Crystal, System, Theory, Remark, Thermodynamic transition level ε(+2/+1) relative to the valence band maximum of amorphous In3GaZn2O8 [eV], Thermodynamic transition level ε(+1/0) relative to the valence band maximum of amorphous In3GaZn2O8 [eV]
"near-interfacial V_O defect with one S atom added, a-HfO2 on a-In3GaZn2O8", "in the amorphous In3GaZn2O8, 0.5 Å away from interface 1", HISS, one site in one model; a metastable level in HSE06; the glass itself may hold the carrier; the same calculation in HSE06 missed its lab check, 2.52, 0.87